HSE06 + Boltzmann transport with a constant relaxation time run on hexagonal LaNiIn [P-62m], at the r2SCAN equilibrium geometry (remark: the same calculation in r2SCAN missed its lab check on Hall coefficients for a constant mean free path; so anisotropic that a polycrystal's value can lie far from the mean) finished: initial slope dρ_H/dB of the ordinary Hall resistivity for B ∥ a at 295 K (negative if electron-like) = 3.68 ×10⁻¹⁰ m³/C, ordinary Hall coefficient R0 in the low-field limit (T = 295 K, H ∥ c, negative for electrons) = 13.0 ×10⁻¹⁰ m³/C, directionally averaged low-field Hall coefficient R0 at T = 295 K = 6.79 ×10⁻¹⁰ m³/C
HSE06 + Boltzmann transport with a constant relaxation time run on orthorhombic Sc2Pt [Pnma], structure optimized with r2SCAN, axes chosen so that c > a > b (remark: the same calculation in r2SCAN missed its lab check on Hall coefficients for a constant mean free path; so anisotropic that a polycrystal's value can lie far from the mean) finished: initial slope dρ_H/dB of the ordinary Hall resistivity for B ∥ a at 295 K (negative if electron-like) = -3.43 ×10⁻¹⁰ m³/C, ordinary Hall effect (OHE) coefficient in a weak b-axis magnetic field at 295 K (negative for electrons) = 8.03 ×10⁻¹⁰ m³/C, ordinary Hall coefficient R0 in the low-field limit (T = 295 K, H ∥ c, negative for electrons) = -1.09 ×10⁻¹⁰ m³/C, directionally averaged low-field Hall coefficient R0 at T = 295 K = 1.17 ×10⁻¹⁰ m³/C
r2SCAN+SOC + Boltzmann transport with a constant relaxation time run on hexagonal Ti5CuSb3 [P63/mcm], at the r2SCAN equilibrium geometry (remark: the same calculation in r2SCAN missed its lab check on Hall coefficients for a constant mean free path; so anisotropic that a polycrystal's value can lie far from the mean) finished: initial slope dρ_H/dB of the ordinary Hall resistivity for B ∥ a at 295 K (negative if electron-like) = 6.35 ×10⁻¹⁰ m³/C, ordinary Hall coefficient R0 in the low-field limit (T = 295 K, H ∥ c, negative for electrons) = -16.9 ×10⁻¹⁰ m³/C, directionally averaged low-field Hall coefficient R0 at T = 295 K = -1.39 ×10⁻¹⁰ m³/C
r2SCAN + Boltzmann transport with a constant mean free path run on orthorhombic ScRhSi2 [Pnma], structure optimized with r2SCAN, axes chosen so that c > a > b (remark: this method missed its lab check; may not be converged; the bands' parts of the mean Hall coefficient nearly cancel, so unequal scattering could change even its sign; so anisotropic that a polycrystal's value can lie far from the mean) finished: initial slope dρ_H/dB of the ordinary Hall resistivity for B ∥ a at 295 K (negative if electron-like) = -9.11 ×10⁻¹⁰ m³/C, ordinary Hall effect (OHE) coefficient in a weak b-axis magnetic field at 295 K (negative for electrons) = -1.08 ×10⁻¹⁰ m³/C, ordinary Hall coefficient R0 in the low-field limit (T = 295 K, H ∥ c, negative for electrons) = 12.6 ×10⁻¹⁰ m³/C, directionally averaged low-field Hall coefficient R0 at T = 295 K = 0.786 ×10⁻¹⁰ m³/C
HSE06 + Boltzmann transport with a constant relaxation time run on orthorhombic ZrCoP [Pnma], structure optimized with r2SCAN, axes chosen so that c > a > b (remark: the same calculation in r2SCAN missed its lab check on Hall coefficients for a constant mean free path; its Fermi surface is small, so slight doping could change this greatly) finished: initial slope dρ_H/dB of the ordinary Hall resistivity for B ∥ a at 295 K (negative if electron-like) = -248 ×10⁻¹⁰ m³/C, ordinary Hall effect (OHE) coefficient in a weak b-axis magnetic field at 295 K (negative for electrons) = 20.6 ×10⁻¹⁰ m³/C, ordinary Hall coefficient R0 in the low-field limit (T = 295 K, H ∥ c, negative for electrons) = 148 ×10⁻¹⁰ m³/C, directionally averaged low-field Hall coefficient R0 at T = 295 K = -26.5 ×10⁻¹⁰ m³/C
r2SCAN + Boltzmann transport with a constant mean free path run on rhombohedral Ti8C5 [R-3m], at the r2SCAN equilibrium geometry (remark: this method missed its lab check; the bands' parts of the mean Hall coefficient nearly cancel, so unequal scattering could change even its sign) finished: initial slope dρ_H/dB of the ordinary Hall resistivity for B ∥ a at 295 K (negative if electron-like) = 3.57 ×10⁻¹⁰ m³/C, ordinary Hall coefficient R0 in the low-field limit (T = 295 K, H ∥ c, negative for electrons) = 3.45 ×10⁻¹⁰ m³/C, directionally averaged low-field Hall coefficient R0 at T = 295 K = 3.53 ×10⁻¹⁰ m³/C
r2SCAN + Boltzmann transport with electron-phonon scattering run on D023 zirconium trialuminide [I4/mmm] (remark: this method missed its lab check on Hall coefficients for a constant mean free path) finished: initial slope dρ_H/dB of the ordinary Hall resistivity for B ∥ a at 295 K (negative if electron-like) = -3.27 ×10⁻¹⁰ m³/C, ordinary Hall coefficient R0 in the low-field limit (T = 295 K, H ∥ c, negative for electrons) = 1.24 ×10⁻¹⁰ m³/C, directionally averaged low-field Hall coefficient R0 at T = 295 K = -1.76 ×10⁻¹⁰ m³/C, phonon-limited μH at 295 K (from directional averages) = 18 cm2/V·s
LAK + Boltzmann transport with a constant relaxation time run on hexagonal LuAgPb [P-62m], at the r2SCAN equilibrium geometry (remark: the same calculation in r2SCAN missed its lab check on Hall coefficients for a constant mean free path; so anisotropic that a polycrystal's value can lie far from the mean) finished: initial slope dρ_H/dB of the ordinary Hall resistivity for B ∥ a at 295 K (negative if electron-like) = -32.8 ×10⁻¹⁰ m³/C, ordinary Hall coefficient R0 in the low-field limit (T = 295 K, H ∥ c, negative for electrons) = 202 ×10⁻¹⁰ m³/C, directionally averaged low-field Hall coefficient R0 at T = 295 K = 45.5 ×10⁻¹⁰ m³/C
PBEsol + Boltzmann transport with a constant mean free path run on rock-salt ZrN [Fm-3m], r2SCAN structure (remark: the same calculation in r2SCAN missed its lab check) finished: ordinary Hall effect (OHE) coefficient at 295 K (weak field, negative for electrons) = -1.23 ×10⁻¹⁰ m³/C
HSE06 + Boltzmann transport with a constant relaxation time run on orthorhombic NbRhSi [Pnma], structure optimized with r2SCAN, axes chosen so that c > a > b (remark: the same calculation in r2SCAN missed its lab check on Hall coefficients for a constant mean free path; the mean Hall coefficient's sign depends on the scattering that is assumed) finished: initial slope dρ_H/dB of the ordinary Hall resistivity for B ∥ a at 295 K (negative if electron-like) = -7.81 ×10⁻¹⁰ m³/C, ordinary Hall effect (OHE) coefficient in a weak b-axis magnetic field at 295 K (negative for electrons) = -2.44 ×10⁻¹⁰ m³/C, ordinary Hall coefficient R0 in the low-field limit (T = 295 K, H ∥ c, negative for electrons) = -24.4 ×10⁻¹⁰ m³/C, directionally averaged low-field Hall coefficient R0 at T = 295 K = -11.6 ×10⁻¹⁰ m³/C
HSE06 + Boltzmann transport with a constant relaxation time run on CdI2-type rhodium ditelluride, at the r2SCAN equilibrium geometry (remark: the same calculation in r2SCAN missed its lab check on Hall coefficients for a constant mean free path; without dispersion, so weakly bound layers or chains may lie too far apart) finished: initial slope dρ_H/dB of the ordinary Hall resistivity for B ∥ a at 295 K (negative if electron-like) = 0.248 ×10⁻¹⁰ m³/C, ordinary Hall coefficient R0 in the low-field limit (T = 295 K, H ∥ c, negative for electrons) = 2.28 ×10⁻¹⁰ m³/C, directionally averaged low-field Hall coefficient R0 at T = 295 K = 0.925 ×10⁻¹⁰ m³/C
HSE06 + Boltzmann transport with a constant mean free path run on hexagonal LaPdPb [P-62m], at the r2SCAN equilibrium geometry (remark: the same calculation in r2SCAN missed its lab check; so anisotropic that a polycrystal's value can lie far from the mean) finished: initial slope dρ_H/dB of the ordinary Hall resistivity for B ∥ a at 295 K (negative if electron-like) = 5.68 ×10⁻¹⁰ m³/C, ordinary Hall coefficient R0 in the low-field limit (T = 295 K, H ∥ c, negative for electrons) = -19.9 ×10⁻¹⁰ m³/C, directionally averaged low-field Hall coefficient R0 at T = 295 K = -2.85 ×10⁻¹⁰ m³/C
HSE06 + Boltzmann transport with a constant relaxation time run on Ba3Al5 [P63/mmc], r2SCAN structure (remark: the same calculation in r2SCAN missed its lab check on Hall coefficients for a constant mean free path; the mean Hall coefficient's sign depends on the scattering that is assumed) finished: initial slope dρ_H/dB of the ordinary Hall resistivity for B ∥ a at 295 K (negative if electron-like) = 2.06 ×10⁻¹⁰ m³/C, ordinary Hall coefficient R0 in the low-field limit (T = 295 K, H ∥ c, negative for electrons) = -11.3 ×10⁻¹⁰ m³/C, directionally averaged low-field Hall coefficient R0 at T = 295 K = -2.40 ×10⁻¹⁰ m³/C
r2SCAN+SOC + Boltzmann transport with a constant relaxation time run on monoclinic Bi9I2 [P21/m], structure optimized with r2SCAN, axes chosen so that c > a > b (remark: the same calculation in r2SCAN missed its lab check on Hall coefficients for a constant mean free path; without dispersion, so weakly bound layers or chains may lie too far apart; the mean Hall coefficient's sign depends on the scattering that is assumed; so anisotropic that a polycrystal's value can lie far from the mean) finished: directionally averaged low-field Hall coefficient R0 at T = 295 K = 24.6 ×10⁻¹⁰ m³/C
LAK + Boltzmann transport with a constant mean free path run on tetragonal Pt8In2As [P4/mmm], at the r2SCAN equilibrium geometry (remark: the same calculation in r2SCAN missed its lab check) finished: initial slope dρ_H/dB of the ordinary Hall resistivity for B ∥ a at 295 K (negative if electron-like) = 6.93 ×10⁻¹⁰ m³/C, ordinary Hall coefficient R0 in the low-field limit (T = 295 K, H ∥ c, negative for electrons) = 9.48 ×10⁻¹⁰ m³/C, directionally averaged low-field Hall coefficient R0 at T = 295 K = 7.78 ×10⁻¹⁰ m³/C
LAK + Boltzmann transport with a constant mean free path run on monoclinic niobium ditelluride, r²SCAN geometry, b < c < a setting (remark: the same calculation in r2SCAN missed its lab check; without dispersion, so weakly bound layers or chains may lie too far apart; so anisotropic that a polycrystal's value can lie far from the mean) finished: directionally averaged low-field Hall coefficient R0 at T = 295 K = 0.729 ×10⁻¹⁰ m³/C
LAK + Boltzmann transport with a constant mean free path run on hexagonal La3TiSb5 [P63/mcm], at the r2SCAN equilibrium geometry (remark: the same calculation in r2SCAN missed its lab check; without dispersion, so weakly bound layers or chains may lie too far apart; the mean Hall coefficient's sign depends on the scattering that is assumed; so anisotropic that a polycrystal's value can lie far from the mean) finished: initial slope dρ_H/dB of the ordinary Hall resistivity for B ∥ a at 295 K (negative if electron-like) = 7.25 ×10⁻¹⁰ m³/C, ordinary Hall coefficient R0 in the low-field limit (T = 295 K, H ∥ c, negative for electrons) = -16.7 ×10⁻¹⁰ m³/C, directionally averaged low-field Hall coefficient R0 at T = 295 K = -0.731 ×10⁻¹⁰ m³/C
r2SCAN+SOC + Boltzmann transport with a constant mean free path run on tetragonal YCuAs2 [P4/nmm], at the r2SCAN equilibrium geometry (remark: the same calculation in r2SCAN missed its lab check; the mean Hall coefficient's sign depends on the scattering that is assumed; so anisotropic that a polycrystal's value can lie far from the mean; numerically unsure, as it hardly conducts in one direction) finished: initial slope dρ_H/dB of the ordinary Hall resistivity for B ∥ a at 295 K (negative if electron-like) = 0.145 ×10⁻¹⁰ m³/C, ordinary Hall coefficient R0 in the low-field limit (T = 295 K, H ∥ c, negative for electrons) = 2.34 ×10⁻¹⁰ m³/C, directionally averaged low-field Hall coefficient R0 at T = 295 K = 0.878 ×10⁻¹⁰ m³/C
HSE06 + Boltzmann transport with a constant relaxation time run on ZrPtGa [P-62m], r2SCAN structure (remark: the same calculation in r2SCAN missed its lab check on Hall coefficients for a constant mean free path; so anisotropic that a polycrystal's value can lie far from the mean; numerically unsure, as it hardly conducts in one direction) finished: initial slope dρ_H/dB of the ordinary Hall resistivity for B ∥ a at 295 K (negative if electron-like) = 2.76 ×10⁻¹⁰ m³/C, ordinary Hall coefficient R0 in the low-field limit (T = 295 K, H ∥ c, negative for electrons) = -32.0 ×10⁻¹⁰ m³/C, directionally averaged low-field Hall coefficient R0 at T = 295 K = -8.81 ×10⁻¹⁰ m³/C
r2SCAN+SOC + Boltzmann transport with a constant mean free path run on hexagonal SrNi2Al9 [P6/mmm], at the r2SCAN equilibrium geometry (remark: the same calculation in r2SCAN missed its lab check; the mean Hall coefficient's sign depends on the scattering that is assumed) finished: initial slope dρ_H/dB of the ordinary Hall resistivity for B ∥ a at 295 K (negative if electron-like) = -1.41 ×10⁻¹⁰ m³/C, ordinary Hall coefficient R0 in the low-field limit (T = 295 K, H ∥ c, negative for electrons) = -1.10 ×10⁻¹⁰ m³/C, directionally averaged low-field Hall coefficient R0 at T = 295 K = -1.31 ×10⁻¹⁰ m³/C
HSE06 + Boltzmann transport with a constant relaxation time run on hexagonal Li2Pd [P6/mmm], at the r2SCAN equilibrium geometry (remark: the same calculation in r2SCAN missed its lab check on Hall coefficients for a constant mean free path; the lattice has imaginary phonons at 295 K in one or more functionals; so anisotropic that a polycrystal's value can lie far from the mean) finished: initial slope dρ_H/dB of the ordinary Hall resistivity for B ∥ a at 295 K (negative if electron-like) = -1.05 ×10⁻¹⁰ m³/C, ordinary Hall coefficient R0 in the low-field limit (T = 295 K, H ∥ c, negative for electrons) = -0.665 ×10⁻¹⁰ m³/C, directionally averaged low-field Hall coefficient R0 at T = 295 K = -0.921 ×10⁻¹⁰ m³/C
PBEsol + Boltzmann transport with a constant mean free path run on rhombohedral Lu2Zn17 [R-3m], at the r2SCAN equilibrium geometry (remark: the same calculation in r2SCAN missed its lab check; the mean Hall coefficient's sign depends on the scattering that is assumed) finished: initial slope dρ_H/dB of the ordinary Hall resistivity for B ∥ a at 295 K (negative if electron-like) = 1.24 ×10⁻¹⁰ m³/C, ordinary Hall coefficient R0 in the low-field limit (T = 295 K, H ∥ c, negative for electrons) = 3.65 ×10⁻¹⁰ m³/C, directionally averaged low-field Hall coefficient R0 at T = 295 K = 2.04 ×10⁻¹⁰ m³/C
LAK + Boltzmann transport with a constant mean free path run on tetragonal LaPd2Al2 [P4/nmm], at the r2SCAN equilibrium geometry (remark: the same calculation in r2SCAN missed its lab check; the mean Hall coefficient's sign depends on the scattering that is assumed; so anisotropic that a polycrystal's value can lie far from the mean) finished: initial slope dρ_H/dB of the ordinary Hall resistivity for B ∥ a at 295 K (negative if electron-like) = -0.800 ×10⁻¹⁰ m³/C, ordinary Hall coefficient R0 in the low-field limit (T = 295 K, H ∥ c, negative for electrons) = 0.743 ×10⁻¹⁰ m³/C, directionally averaged low-field Hall coefficient R0 at T = 295 K = -0.286 ×10⁻¹⁰ m³/C
r2SCAN+SOC + Boltzmann transport with a constant relaxation time run on Sr2Au6Ga3 [R-3c], r2SCAN structure (remark: the same calculation in r2SCAN missed its lab check on Hall coefficients for a constant mean free path) finished: initial slope dρ_H/dB of the ordinary Hall resistivity for B ∥ a at 295 K (negative if electron-like) = -13.9 ×10⁻¹⁰ m³/C, ordinary Hall coefficient R0 in the low-field limit (T = 295 K, H ∥ c, negative for electrons) = -3.42 ×10⁻¹⁰ m³/C, directionally averaged low-field Hall coefficient R0 at T = 295 K = -10.4 ×10⁻¹⁰ m³/C
r2SCAN+SOC + Boltzmann transport with a constant relaxation time run on ε-tantalum mononitride [P-62m], at the r2SCAN equilibrium geometry (remark: the same calculation in r2SCAN missed its lab check on Hall coefficients for a constant mean free path; the mean Hall coefficient's sign depends on the scattering that is assumed) finished: initial slope dρ_H/dB of the ordinary Hall resistivity for B ∥ a at 295 K (negative if electron-like) = 5.62 ×10⁻¹⁰ m³/C, ordinary Hall coefficient R0 in the low-field limit (T = 295 K, H ∥ c, negative for electrons) = -1.74 ×10⁻¹⁰ m³/C, directionally averaged low-field Hall coefficient R0 at T = 295 K = 3.17 ×10⁻¹⁰ m³/C
PBEsol + Boltzmann transport with a constant relaxation time run on trigonal HgPt2Se3 [P-3m1], at the r2SCAN equilibrium geometry (remark: the same calculation in r2SCAN missed its lab check on Hall coefficients for a constant mean free path) finished: initial slope dρ_H/dB of the ordinary Hall resistivity for B ∥ a at 295 K (negative if electron-like) = -92.1 ×10⁻¹⁰ m³/C, ordinary Hall coefficient R0 in the low-field limit (T = 295 K, H ∥ c, negative for electrons) = -69.6 ×10⁻¹⁰ m³/C, directionally averaged low-field Hall coefficient R0 at T = 295 K = -84.6 ×10⁻¹⁰ m³/C
HSE06 + Boltzmann transport with a constant relaxation time run on hexagonal Zr5Sn4 [P63/mcm], at the r2SCAN equilibrium geometry (remark: the same calculation in r2SCAN missed its lab check on Hall coefficients for a constant mean free path; so anisotropic that a polycrystal's value can lie far from the mean) finished: initial slope dρ_H/dB of the ordinary Hall resistivity for B ∥ a at 295 K (negative if electron-like) = 0.257 ×10⁻¹⁰ m³/C, ordinary Hall coefficient R0 in the low-field limit (T = 295 K, H ∥ c, negative for electrons) = 4.87 ×10⁻¹⁰ m³/C, directionally averaged low-field Hall coefficient R0 at T = 295 K = 1.79 ×10⁻¹⁰ m³/C
LAK + Boltzmann transport with a constant mean free path run on hexagonal LuPt2B [P6222], at the r2SCAN equilibrium geometry (remark: the same calculation in r2SCAN missed its lab check; the mean Hall coefficient's sign depends on the scattering that is assumed) finished: initial slope dρ_H/dB of the ordinary Hall resistivity for B ∥ a at 295 K (negative if electron-like) = 24.5 ×10⁻¹⁰ m³/C, ordinary Hall coefficient R0 in the low-field limit (T = 295 K, H ∥ c, negative for electrons) = 14.3 ×10⁻¹⁰ m³/C, directionally averaged low-field Hall coefficient R0 at T = 295 K = 21.1 ×10⁻¹⁰ m³/C
HSE06 + Boltzmann transport with a constant mean free path run on rhombohedral La3Ir2 [R-3], at the r2SCAN equilibrium geometry (remark: the same calculation in r2SCAN missed its lab check; the structure isn't fully relaxed) finished: initial slope dρ_H/dB of the ordinary Hall resistivity for B ∥ a at 295 K (negative if electron-like) = -4.45 ×10⁻¹⁰ m³/C, ordinary Hall coefficient R0 in the low-field limit (T = 295 K, H ∥ c, negative for electrons) = -10.9 ×10⁻¹⁰ m³/C, directionally averaged low-field Hall coefficient R0 at T = 295 K = -6.58 ×10⁻¹⁰ m³/C
LAK + Boltzmann transport with a constant mean free path run on orthorhombic TaRhTe4 [Pmn21], relaxed using the r2SCAN functional, a the shortest axis and c the longest (remark: the same calculation in r2SCAN missed its lab check; without dispersion, so weakly bound layers or chains may lie too far apart; its Fermi surface is small, so slight doping could change this greatly; so anisotropic that a polycrystal's value can lie far from the mean) finished: initial slope dρ_H/dB of the ordinary Hall resistivity for B ∥ a at 295 K (negative if electron-like) = 381 ×10⁻¹⁰ m³/C, ordinary Hall effect (OHE) coefficient in a weak b-axis magnetic field at 295 K (negative for electrons) = 147 ×10⁻¹⁰ m³/C, ordinary Hall coefficient R0 in the low-field limit (T = 295 K, H ∥ c, negative for electrons) = -124 ×10⁻¹⁰ m³/C, directionally averaged low-field Hall coefficient R0 at T = 295 K = 135 ×10⁻¹⁰ m³/C
r2SCAN + Boltzmann transport with a constant mean free path run on orthorhombic RuSb [Pnma], structure optimized with r2SCAN, axes chosen so that c > a > b (remark: this method missed its lab check; a component's sign depends on the scattering that is assumed) finished: initial slope dρ_H/dB of the ordinary Hall resistivity for B ∥ a at 295 K (negative if electron-like) = 2.46 ×10⁻¹⁰ m³/C, ordinary Hall effect (OHE) coefficient in a weak b-axis magnetic field at 295 K (negative for electrons) = 0.747 ×10⁻¹⁰ m³/C, ordinary Hall coefficient R0 in the low-field limit (T = 295 K, H ∥ c, negative for electrons) = 1.59 ×10⁻¹⁰ m³/C, directionally averaged low-field Hall coefficient R0 at T = 295 K = 1.60 ×10⁻¹⁰ m³/C
r2SCAN+SOC + Boltzmann transport with a constant relaxation time run on SrNiIn4 [Cmcm], r2SCAN structure, axes a < c < b (remark: the same calculation in r2SCAN missed its lab check on Hall coefficients for a constant mean free path) finished: initial slope dρ_H/dB of the ordinary Hall resistivity for B ∥ a at 295 K (negative if electron-like) = -0.471 ×10⁻¹⁰ m³/C, ordinary Hall effect (OHE) coefficient in a weak b-axis magnetic field at 295 K (negative for electrons) = 0.701 ×10⁻¹⁰ m³/C, ordinary Hall coefficient R0 in the low-field limit (T = 295 K, H ∥ c, negative for electrons) = 2.69 ×10⁻¹⁰ m³/C, directionally averaged low-field Hall coefficient R0 at T = 295 K = 0.973 ×10⁻¹⁰ m³/C